1. Al2GeSiO7(010) surface (Cm), 7.8 Å film: HSE06@PBE calculated Eg (direct) 4.811 eV
2. rhombohedral BiAlO3 (R3c), (11-20) surface, 10.7 Å film: DFT-PBEsol CBM depth below vacuum 3.74 eV
3. MoWO6 (Pmn21), 2D sheet, 2 layers: rVV10 mh* (harmonic average over directions) 1.222 mₑ
4. AlGaN2 (R3m): DFT-PBEsol unit-cell parameter a 3.139 Å, lattice parameter c 15.37 Å, crystallographic density Dx 4.738 g/cc, average nearest-neighbor distance ⟨dNN⟩ 1.905 Å, mean Ga–neighbor distance (4 nearest neighbors) 1.941 Å
5. CuPt-ordered AlGaAs2(11-20) surface, 8.1 Å film: DFT (r2SCAN) average nearest-neighbor distance ⟨dNN⟩ 2.432 Å, slab thickness d between the centres of the outermost atoms 6.509 Å, shortest interatomic distance 2.419 Å
6. WTa(010) surface (Cmmm), 13.9 Å film: SevenNet-0 (machine-learned potential) surface formation energy 2.56 J/m²
7. GeSiO4(010) surface (Pmn21), 8.7 Å film: rev-vdW-DF2 E_vac − E_VBM 8.60 eV
8. lautite (CuAsS) (Pnma), (010) surface, 5.6 Å film: WC E_vac − E_VBM 4.90 eV
9. ZrSSe (P3m1), 2D sheet, 2 layers: PBE+D3(BJ) effective mass of electrons 0.42 mₑ
10. Al4CuMn (I422), neutral V_Cu defect, 24-atom cell: DFT-PBE density of states N(E) averaged over approximately EF ± 0.4 eV 0.442 states/eV per atom, spin polarization around the Fermi energy 37.54 %, net magnetic moment of the simulation cell (spin only) 3.852 μB, maximum spin magnetic moment on a single atom 1.155 μB
11. PdNiGe2 (Pmn21), (100) surface, 14.3 Å film: DFT (r2SCAN) density of states N(E) averaged over approximately EF ± 0.2 eV 0.386 states/eV per atom
12. beta-trisilicon tetranitride(0001) surface, 4.4 Å film: HSE06@PBE E_vac − E_VBM 6.74 eV
13. MoSi4C5 (P3m1), N_C defect (site 5 of 5), 5% N: DFT (r2SCAN) density of states N(E) averaged over approximately EF ± 0.4 eV 0.238 states/eV per atom
14. HfPt2Se3Te3 (P3m1), La substituting for Hf, 1 in 4: r²SCAN+rVV10 (remark: doubtful: the average over energy may be far from the value at the Fermi level itself, and can even change the other way) density of states N(E) averaged over approximately EF ± 0.4 eV 0.206 states/eV per atom
15. Ni2GeSi (Pmn21): SevenNet-0 (machine-learned potential) softest optical mode frequency at q = 0 (negative if unstable) 91.67 cm-1
16. CsCl-type CoHf(110) surface, 8.9 Å film: DFT-PBE work function φ 3.93 eV